First-principles data

K₂FeGeTe₄ [I4̄2m], -1% uniaxial strain along [001] by WC -> largest spin moment on one atom 3.139 μB
ordered PbS₀.₅Se₀.₅ [C2/m], -2% biaxial strain in the (001) plane by r²SCAN -> lowest optical phonon at the zone centre (negative if imaginary) 10.27 cm⁻¹
TiV2SiC4 [P3m1], on the lattice of TiMo2SiC4 by r²SCAN -> lowest optical phonon at the zone centre (negative if imaginary) 127.8 cm⁻¹
K2SnMg2Te4 [C2/m] by MS1 -> formation energy -0.87 eV/atom
PrGaSe₂ [Pm] by PBEsol -> density 6.761 g/cm³, mean distance to the nearest neighbour 2.653 Å, lattice constant a 4.029 Å, lattice constant b 4.172 Å, lattice constant c 5.740 Å, β of the conventional cell 110.3 °
Cu₂TiCl₆ [R3] by rVV10 -> volume 22.1 Å³/atom
Ba₂MgInZn₂Ga₄ [C222], -0.5% biaxial strain in the (001) plane by r2SCAN+rVV10+SOC -> energy relative to the unstrained cell 0.387 meV/atom, mean in-plane stress, positive in tension -0.542 GPa
GaAl3N3P [Amm2] by PBEsol (remark: without LO-TO splitting) -> highest zone-center phonon frequency 595 cm-1
ScTi₂B₄ [Immm] by optB88-vdW -> volume 10.4 Å³/atom
ordered Cd₀.₂Zn₀.₈Se [R3m], -2.25% biaxial strain in the (0001) plane by HSE06 -> lattice constant a 3.994 Å, lattice constant c 51.10 Å, density 5.425 g/cm³, mean distance to the nearest neighbour 2.470 Å, shortest distance from Cd to its first shell of neighbours 2.583 Å, longest distance from Cd to its first shell of neighbours 2.635 Å
LiLa₂AuO₂Te₂ [P4̄m2] by r²SCAN -> volume 21.8 Å³/atom
CrNi2Ag [P4/mmm], at 10 GPa by r2SCAN+SOC -> density of states within about 0.2 eV of the Fermi level 0.799 states/eV per atom, mean Fermi velocity 3.510 10⁵ m/s
La₂ZnO₂ [I4/mmm] by HSE06 -> elastic constant C33 84.38 GPa, elastic constant C44 9.17 GPa, Poisson's ratio (Hill average) 0.324, longitudinal speed of sound in a polycrystal 3.969 km/s, transverse speed of sound in a polycrystal 2.025 km/s, elastic Debye temperature 240.8 K
La₂Cu₂I [P6̄m2] by SCAN -> formation energy -0.77 eV/atom
Ti₂WAl [P4/mmm] by r²SCAN -> lattice constant a 3.251 Å, lattice constant c 6.103 Å, density 7.894 g/cm³, mean distance to the nearest neighbour 2.739 Å
Al₄N₂PSb [Pm], +1% uniaxial strain along [001] by PBEsol -> lattice constant a 5.793 Å, lattice constant b 3.511 Å, lattice constant c 6.364 Å, density 3.704 g/cm³, mean distance to the nearest neighbour 2.065 Å, shortest distance from Sb to its first shell of neighbours 2.584 Å